Simulation summary

Formula & Space group & System & Method & Remark & Result \\
\hline
corundum-type gallia & - & copper in an interstitial position & HSE06 & a lower state may be missing; this method missed its lab check on levels & PL FWHM (300 K, hole capture, initial charge +1) 0.76 eV \\
zinc-blende cadmium(II) sulfide & - & ruthenium substitutional on cadmium & HSE06 & - & emission bandwidth at 300 K for electron capture by a center of charge +2 0.40 eV \\
cubic SrTiO3 & Pm-3m & interstitial Ni & DD-RSH-CAM & a lower state may be missing; this method missed its lab check on levels & PL FWHM (300 K, hole capture, initial charge +1) 0.81 eV \\
4H-silicon carbide & - & lanthanum substitutional on silicon, substitutional site 2a, coordination number 4 with C ligands, mean bond length at the site 1.88 Å & DD-RSH-CAM & this method missed its lab check on levels & emission bandwidth at 300 K for electron capture by a center of charge 0 0.45 eV \\
rutile MgF2 & P42/mnm & Fe on Mg's site & HSE06 & this method missed its lab check on levels & emission bandwidth at 300 K for electron capture by a center of charge +1 0.88 eV \\
rutile titania & P4₂/mnm & silver in an interstitial position & HSE06 & a lower state may be missing; a charge may not be stable; the guest may have taken a host atom's site; this method missed its lab check on levels & emission bandwidth at 300 K for electron capture by a center of charge +2 0.63 eV \\
α-silicon nitride & P31c & arsenic in an interstitial position & DD-RSH-CAM & a lower state may be missing; this method missed its lab check on levels & emission bandwidth at 300 K for electron capture by a center of charge +1 0.80 eV \\
sphalerite zinc(II) selenide & - & antimony substitutional on zinc & HSE06 & - & PL FWHM (300 K, hole capture, initial charge 0) 0.39 eV \\